Computed values

monoclinic Li3 Na1 O4 Rb4 (space group Cm, #8) by r2SCAN+rVV10 -> theoretical density 3.69 g cm⁻³, energy relative to the most stable decomposition products 38 meV/atom, cohesive energy per atom 3.18 eV/atom